DFT results

Crystal, Symmetry, System, Theory, Remark, Result
zinc, P63/mmc, "(0001) cleavage, cut across the 2.46 Å interlayer gap", r²SCAN, not checked against measurements, "relaxed cleavage energy (sum over both faces, 1×1 cell) 0.709 J/m²; ideal work of separation W_sep to create two unrelaxed surfaces 0.720 J/m²; maximum traction under rigid separation 4.10 GPa; opening δ at σ_max 0.45 Å; unrelaxed work of separation per bond broken 0.09 eV"
amorphous In-Zn oxide (In:Zn = 1:1), -, "O atom (bonded to 2 In and 2 Zn; 2.94 Å from the defect) at an O vacancy (charge 0; the missing O was bonded to 2 In and 3 Zn; nearest metals Zn at 1.7 Å, In at 2.0 Å, Zn at 2.2 Å, Zn at 2.6 Å and In at 2.6 Å)", r²SCAN, not checked against measurements; a learned potential made the glass; with the core hole its sign may differ, "initial-state contribution to the O 1s binding energy shift from the average over O atoms in the defect-free film -0.01 eV; O 1s binding energy shift without final-state effects, relative to the same atom in the absence of the defect 0.06 eV"
SnO2 (P42/mnm) with W on 2.08% of the Sn sites (5.7×10²⁰ cm⁻³), -, "periodic array of neutral dopants, at the undoped r2SCAN lattice, no spin-orbit coupling", r²SCAN, not checked against measurements, total magnetic moment per dopant 1 Bohr magnetons; local magnetic moment of W 0.77 Bohr magnetons; magnetic moment on the neighbours of W -0.04 Bohr magnetons
aqueous [Cd(C6H4N3)(H2O)5]⁺, -, "octahedral, singlet, ligand bound by 1 ring N; ligand, in any protonation state: benzotriazole", ωB97M-V/SMD//B3LYP-D4 with no outer waters, -, WBI between Cd and the donor N atom in the ligand ring 0.21; minimum Cd–water Wiberg bond order 0.08; WBI_max(Cd–OH₂) 0.11
silicon, -, "B_Si-Cr_i pair, charge +1, spin 2, about Cs symmetry, nucleus: Si with 4 Si at 2.35 to 2.46 Å and 1 Cr at 2.47 Å, 2.47 Å from the atom with the most spin, mean of 2 alike", DD-PBE0 on HSE06 geometries, -, site spin magnetisation (Voronoi-cell integration) 0.076 electrons
"a-Al2O3 surface, no adsorbates", -, "reaction Al* + SiF4(g) → [1 Si in Al's place, with 1 F adsorbed]* + AlF3(g) at a top Al atom (originally bonded to 3 O), periodic surface cell, 1.11 nm² in area", RPBE//r²SCAN+rVV10, not checked against measurements; one patch of a glass that a learned potential made, energy of reaction for the conversion -0.46 eV
"one Ir atom on free-standing monolayer h-BN with a 21.8° tilt boundary of pentagons and heptagons, with N-N bonds", -, -, RPBE on r²SCAN+rVV10 geometries, "not checked against measurements; a trap on the path costs more to leave; from below, a trap on the path costs more to leave; the highest hop lies on one face, not in the crossing", "permeation barrier through the sheet from the upper side, relative to the adsorption site where the atom lands 0.80 eV; E_a for penetration of the sheet from below, from the landing site 1.24 eV"
monoclinic (P21/c) ZrO2 with Ge on 3.12% of the cation sites and Ti on 3.12% of the cation sites, -, "stress-free, one quasi-random Zr30GeTiO64 cell", PBEsol, not checked against measurements, minimum pseudocubic lattice parameter 5.112 Å; intermediate pseudocubic lattice constant 5.176 Å; longest edge of the pseudocubic cell 5.304 Å
MoSi2, I4/mmm, "C11b structure, in tension along [101], other stresses relaxed", r²SCAN, -, transverse strain ε_[010] under an applied tensile strain of 1% -0.2 %; transverse strain ε_[010] under an applied tensile strain of 2.5% -0.5 %; transverse strain ε_[010] under an applied tensile strain of 5% -0.9 %; transverse strain ε_[010] under an applied tensile strain of 7.5% -1.2 %; transverse strain ε_[010] under an applied tensile strain of 10% -1.6 %
the gas-phase dissociative ionization e⁻ + GeCl2(NEt2) → GeCl2 + NEt2⁺ (rearranged) + 2 e⁻, -, -, ωB97M-V//ωB97X-D3(BJ), not checked against measurements, reaction threshold energy from thermochemistry at 0 K 6.22 eV
gas-phase dissociative ionization e⁻ + AuMe3(PMe3) → AuMe2(PMe3)⁺ + CH3 + 2 e⁻, -, -, ωB97M-V//ωB97X-D3(BJ), not checked against measurements, reaction threshold energy from thermochemistry at 0 K 8.30 eV
copper, Fm-3m, "decohesion at a (111) layer of lead atoms substituting for copper, 4.52 Pb atoms/nm² (1 per 4 primitive surface cells), charge-neutral supercell, cleaved between atomic layers 2.06 Å apart", r²SCAN, -, unrelaxed W_sep at large separation 1.993 J/m²